First-principles data

r2SCAN run on Hf2FeIr9 [P4/mmm, no. 123] finished: states at Fermi level with spin-orbit coupling = 0.74 per eV per atom, cohesive energy with spin-orbit coupling = 6.76 eV/atom
r2SCAN run on Zr2Co2In [Cmmm, no. 65] finished: quadrupole coupling size (Co) = 36.9 MHz, highest NQR line (Co) = 7.79 MHz, field gradient Vzz (In) = -15.5 ×10²¹ V/m², field gradient's asymmetry (In) = 0.24, quadrupole coupling size (In) = 290 MHz, highest NQR line (In) = 48.1 MHz
HSE06 run on K3LiCe2S6 [C2/m, no. 12] finished: computed least direct gap = 2.56 eV, computed band gap with spin-orbit coupling = 2.41 eV
r2SCAN run on La2Ir3CuSb4 [P-4m2, no. 115] finished: mean Bader charge (La) = 1.61 e, mean Bader charge (Ir) = -1.27 e, mean Bader charge (Cu) = -0.08 e, mean Bader charge (Sb) = 0.16 e
GW (G₀W₀@r2SCAN) run on In2AlSb3 [I-4m2, no. 119] finished: computed least direct gap = 0.97 eV, quasiparticle weight at valence top = 0.76, quasiparticle weight at conduction bottom = 0.77, computed band gap with spin-orbit coupling = 0.75 eV, computed least direct gap with spin-orbit coupling = 0.75 eV
r2SCAN run on Ca2Pt3O8 [C2/m, no. 12] finished: electron mass (along b) = 1.2 m_e, electron mass (at 16° from a) = 2.6 m_e, electron mass (at 16° from the normal to the ab plane) = 6.1 m_e
r2SCAN+rVV10 run on PdCrTe6 [P-1] finished: mean Bader charge (Pd) = -0.12 e, mean Bader charge (Cr) = 0.89 e, mean Bader charge (Te) = -0.13 e
r2SCAN run on CoRu3Al4 [I4/mmm, no. 139] finished: mean Bader basin volume (Co) = 16.0 Å³, mean Bader basin volume (Ru) = 22.3 Å³, mean Bader basin volume (Al) = 5.0 Å³